First-principles data

r²SCAN predicts that an N vacancy with added H and F near the interface of Al2O3 on GaN(0001) (1.5 Å into the GaN from interface 1, the Ga face, (0001), of GaN against Al2O3) (remark: one site in one model; one charge is only metastable; the same calculation in HSE06 missed its lab check) has an ε(+1/0) − E_VBM, GaN of 2.87 eV and an ε(-1/-2) − E_VBM, GaN of 3.10 eV.

TASK gives O on N's site with added H near the interface of Si3N4 on the polar faces of GaN (1.4 Å into the GaN from interface 1, the Ga face, (0001), of GaN against Si3N4) (remark: one site in one model; a metastable level in HSE06; includes a wider rearrangement of the stack; the same calculation in HSE06 missed its lab check) an ε(+1/0) − E_VBM, GaN of 0.12 eV.

TASK predicts that a Ga dangling bond (backed by three N) with added S near the interface of SiO2 on the polar faces of GaN (0.7 Å into the GaN from interface 1, the Ga face, (0001), of GaN against SiO2) (remark: one site in one model; one charge is only metastable; a lower structure may be missing; the passivant also bonds to other atoms; the passivant doesn't stay bonded at the defect; the defect moves or rebonds away from this site; its rebonding leaves an atom further out short of a bond; its depth differs with its charge; the same calculation in HSE06 missed its lab check) has an ε(+5/+1) − E_VBM, GaN of -0.78 eV.

HSE gives interstitial H in the near-interface region of the Al2SiO5/GaN(0001) system (5.1 Å into the GaN from interface 2, the N face, (000-1), of GaN against Al2SiO5, bonded to 1 N at charge +1, bonded to 3 Ga at charge -1) (remark: one site in one model; a metastable level; this method missed its lab check) an ε(0/-1) − E_VBM, GaN of 1.98 eV, a CTL (0/-1) depth below the GaN CBM of 1.23 eV, a 0/-1 CTL referenced to the VBM of amorphous Al2SiO5 of 2.93 eV and an E_CBM(a-Al2SiO5) − ε(0/-1) of 2.79 eV.

r²SCAN predicts that V_Ga near the interface of pseudomorphic Al0.5Ga0.5N on GaN(0001) (3.6 Å into the GaN from interface 1, the Ga face, (0001), of GaN against Al0.5Ga0.5N, at a site bonded to 4 N) (remark: one site in one model; the same calculation in HSE06 missed its lab check) has an ε(0/-1) − E_VBM, GaN of 0.93 eV, an ε(-1/-2) − E_VBM, GaN of 1.33 eV and an ε(-2/-3) − E_VBM, GaN of 1.74 eV.